LDA predicts that SiCO$_4$ [P1] (remark: doubtful: it includes the strain energy of another functional's geometry) has an enthalpy of mixing ΔH$_{mix}$ from the P1 end members SiO$_2$ and CO$_2$ of 22.43 meV atom⁻¹.